We ran r2SCAN+rVV10 on Sn2BrCl3 (P21/m) and found that its formation energy from the elements is -1.12 eV atom⁻¹.
When La₃Li₂O₆ (Fmmm, no. 69) (spin polarization neglected) is calculated with r²SCAN, the crystal density is 6.16 g cm⁻³, the cohesion energy is 5.89 eV atom⁻¹ and the total DOS at the Fermi energy is 0.36 per eV per atom.
When ScSiH (Cmcm, no. 63) is calculated with r²SCAN, the atomic volume is 12.5 Å³/atom.
When CrNbP (Pnma, no. 62) is calculated with r²SCAN, the formation energy from the elements is -0.76 eV atom⁻¹.
We ran HSE06 on AuKSe (Pmma, no. 51) and found that its theoretical electronic band gap is 2.51 eV.
When Mn₂CaAs₂ (P3̄m1, no. 164) is calculated with r2SCAN+rVV10, the atomic volume is 21.2 Å³/atom.
When SiB₃N₃H₄ (P2₁/c, no. 14) is calculated with the Bethe-Salpeter equation (on r2SCAN's bands), the ΔEST is 109.3 meV, the Bethe-Salpeter binding energy Eb of the first singlet exciton is 0.798 eV, the energy of the first bright exciton relative to the lowest singlet exciton is 39 meV and the E(first non-dark singlet) − E(S1) is 39 meV.
When TeO₂ (P2₁2₁2₁, no. 19) is calculated with r2SCAN, static, by perturbation theory, the static powder d_eff is 0.64 pm/V and the static SHG d_max (parallel polarizations) is 0.87 pm/V.
When GaSrSiH (P3m1, no. 156) is calculated with r²SCAN, the formation energy from the elements is -0.51 eV atom⁻¹.
When LiF (R3m) is calculated with r²SCAN, the maximum thickness-mode coupling k_t² for longitudinal bulk acoustic waves is 21.7 %, the highest longitudinal piezoelectric charge constant is 24.8 pC/N, the highest longitudinal piezoelectric stress constant is 0.92 C/m², the largest thin-film transverse piezoelectric coefficient e31,f is 0.93 C/m², the maximum longitudinal piezoelectric voltage coefficient is 344.9 mV m/N and the (e31,f²/ε)_max is 16.7 GPa.
When WNa₂O₄ (C2/c, no. 15) (gap: G0W0) is calculated with the Bethe-Salpeter equation (on r2SCAN's bands, from G0W0's gap), the theoretical optical gap (first bright exciton, based on the G₀W₀ band gap) is 4.57 eV.
When CsCl-type AlCo is calculated with PBEsol, the crystal density is 6.34 g cm⁻³ and the total DOS at the Fermi energy is 0.35 per eV per atom. Experiment gives it a density of 6.14 g/cm³ (B2, from lattice parameters).
We ran r2SCAN+rVV10 on K2Na(BF4)3 (P213) and found that its minimum optical phonon frequency at q = 0 is -29 cm⁻¹ and its highest zone-centre vibrational frequency including the LO shift is 1157 cm⁻¹.
When HfC₂N₄ (C2/m, no. 12) is calculated with r²SCAN, the magnetic moment per atom is 0.00 μB per atom.
When RbBa4Bi3O (I4/mcm) is calculated with r2SCAN+rVV10, the theoretical min. direct gap is 1.10 eV.
When SbAsP (P3̄m1, no. 164) is calculated with r²SCAN, the crystal density is 4.82 g cm⁻³, the energy above the convex hull of competing phases is 93 meV/atom, the cohesion energy is 2.84 eV atom⁻¹ and the total DOS at the Fermi energy is 0.15 per eV per atom.